Computed values

Q: What does PBEsol+U give for ZnHfS<sub>2</sub>O (#9) (remark: doubtful: the cell and its end members may not have kept one structure)?
A: The ΔE<sub>mix</sub> vs. R3c ZnHfO<sub>3</sub> and R3c ZnHfS<sub>3</sub> is 0.507 meV atom⁻¹.